Compound	Functional	Remark	Thermochemical threshold energy at 0 K [eV]
gas-phase dissociative ionization e⁻ + SnMe2(NH2) → SnMe(NH2)⁺ + CH3 + 2 e⁻	PBE0-D3(BJ)//ωB97X-D3(BJ)	not checked against measurements	9.17